Q: What does rev-vdW-DF2 give for the band of the scissor of CH2 bonded to C and Ru (mixed with the C-C stretch of CH2 bonded to C and Ru; antisymmetric deformation of CH3 bonded to C; 2 modes per cell) at the reacting site after the step O-H* + Ru(EtCp)(dmpd) → O-Ru(dmpd)* + EtCpH (dmpd = 2,4-dimethylpentadienyl) on (101)-oriented alpha-cristobalite SiO2 with 4.9 Q3 Si-OH surface sites per nm² (1.6 nm² cell) (remark: such values missed their lab check in r2SCAN+rVV10; the product may have lower forms)?
A: The ω_harm (intensity-weighted mean) is 1472 cm-1.